DFT results

## tetragonal RhFeBaP2 in No. 119, -0.5% uniaxial strain along [001]
HSE06 hybrid DFT results
remark: without LO-TO splitting
maximum zone-center phonon frequency (no LO-TO splitting): 413 cm^-1

## tetragonal Co2VNbTi8 in No. 139
optB88-vdW results
electronic DOS in a window of about ±0.4 eV centered on the Fermi energy: 1.547 states/eV per atom

## monoclinic BiSb3Te6 in No. 6
AK13 results
electron effective mass: 0.18 m₀

## hexagonal SnRuZr in No. 189, on the lattice of ZrRuAl
HSE12 results
calculated bandgap: 0.00 eV